Simulation summary

Task: estimate the PBEsol ΔSCF on r2SCAN+rVV10 geometries result for a Hf atom (bonded to 4 Br, and to 2 O of the surface) of intact adsorbed HfBr4 on monoclinic HfO2(-111) hydroxylated to 2.3 bridged and 2.3 terminal OH groups/nm² (coverage 0.76 per nm²) (remark: not checked against measurements; at best metastable, as a reacted form is lower; a bond of the surface opens; less sure for a transition metal in a compound).
Answer: shift in Hf 4f7/2 core ionisation energy relative to hafnium attached to 4 Br in HfBr4 gas -1.80 eV

Task: estimate the r2SCAN ΔSCF on r2SCAN+rVV10 geometries result for a Hf atom (in C9H24HfN3; bonded to 3 N, and to 2 O of the surface) of the adsorbed product of the step O-H* + Hf(NEtMe)4 → O-Hf(NEtMe)3* + HNEtMe on silanol-terminated SiO2 (α-cristobalite, (101) face) with 4.9 single ≡Si–OH sites per nm² (coverage 0.61 per nm²) (remark: not checked against measurements; the product may have lower forms; less sure for a transition metal in a compound).
Answer: Hf 4f7/2 core-level shift with respect to Hf bound to 4 N in gas-phase TEMAH 0.77 eV, initial-state part of the Hf 4f7/2 shift (relative to Hf bonded to 4 N in gaseous Hf(NEtMe)4) 1.18 eV and final-state (screening) part of the Hf 4f7/2 shift (relative to Hf bonded to 4 N in gaseous Hf(NEtMe)4) -0.41 eV

Q: What does r2SCAN ΔSCF on r2SCAN+rVV10 geometries give for a Hf atom (in Cl3Hf; bonded to 3 Cl, and to 2 O of the surface) of reacted HfCl4 (split into Cl3Hf (on Al and O) and Cl (on Al)) on bare a-Al2O3 surface (coverage 0.90 per nm²) (remark: not checked against measurements; one small patch, and a learned potential made the glass; other products may be lower; less sure for a transition metal in a compound)?
A: The shift in Hf 4f7/2 core ionisation energy relative to hafnium attached to 4 Cl in HfCl4 gas is -0.75 eV, the initial-state contribution to the Hf 4f7/2 core-level shift relative to Hf bonded to 4 Cl in gas-phase HfCl4 is 0.05 eV and the electronic relaxation part of the hafnium 4f7/2 XPS shift, referenced to Hf attached to 4 Cl in HfCl4 vapour is -0.80 eV.

Task: estimate the r2SCAN ΔSCF on r2SCAN+rVV10 geometries result for a Hf atom (in Cl2Hf; bonded to 2 Cl, and to N of the surface) of the adsorbed product of the step HfCl3* → HfCl2* + Cl* (earlier: HfCl4 dissociates at its bond to Cl) on clean TiN(100) (coverage 0.86 per nm²) (remark: not checked against measurements; the product may have lower forms; less sure for a transition metal in a compound).
Answer: Hf 4f7/2 CLS relative to Hf coordinated to 4 Cl in an isolated HfCl4 molecule, with the pre-adsorption surface work function added -6.42 eV, initial-state component of the Hf 4f7/2 XPS chemical shift with respect to Hf coordinated by 4 Cl in gaseous HfCl4, after addition of the adsorbate-free substrate's work function -3.22 eV and core-hole relaxation component of the hafnium 4f7/2 binding energy shift relative to Hf bonded to 4 Cl in an isolated HfCl4 molecule, vacuum-aligned by adding the work function of the adsorbate-free slab -3.20 eV

Task: estimate the r2SCAN ΔSCF on r2SCAN+rVV10 geometries result for a Hf atom (in Cl2HHfO; bonded to O and 2 Cl, and to 3 O of the surface) of the adsorbed product of the step O-HfCl3* + H2O → O-HfCl2(OH)* + HCl (earlier: HfCl4 binds at O-H and loses Cl as HCl) on hydroxylated monoclinic ZrO2(-111) surface (4.5 bridging OH/nm²) (coverage 0.75 per nm²) (remark: not checked against measurements; the product may have lower forms; less sure for a transition metal in a compound).
Answer: shift in Hf 4f7/2 core ionisation energy relative to hafnium attached to 4 Cl in HfCl4 gas -3.25 eV, initial-state contribution to the Hf 4f7/2 core-level shift relative to Hf bonded to 4 Cl in gas-phase HfCl4 -2.10 eV and electronic relaxation part of the hafnium 4f7/2 XPS shift, referenced to Hf attached to 4 Cl in HfCl4 vapour -1.15 eV